{"formula": "Hf2Ti2CN3", "sg": "R3m", "xc": "DFT (PBEsol)", "density of states within about 0.4 eV of the Fermi level [states/eV per atom]": 0.318}
{"formula": "Y3SnTe2", "sg": "Immm", "case": "I substituting for Te, 5.56% I", "xc": "HSE06 hybrid DFT", "density of states within about 0.4 eV of the Fermi level [states/eV per atom]": 0.324}
{"formula": "NaLiTa2S4", "sg": "P-3m1", "case": "neutral Va_Li, supercell of 72 atoms", "xc": "HSE06 hybrid DFT", "remark": "doubtful", "net spin moment of the cell [μB]": 1}
{"formula": "Ga5AlN3As3", "sg": "P31m", "case": "Ge substituting for As (next to 1 Al and 3 Ga), 1 in 9", "xc": "r2SCAN meta-GGA", "lattice constant a [Å]": 6.141, "lattice constant c [Å]": 6.040, "mean distance from the doped site to its 4 nearest neighbours [Å]": 2.363, "change in volume per atom [%]": -0.411}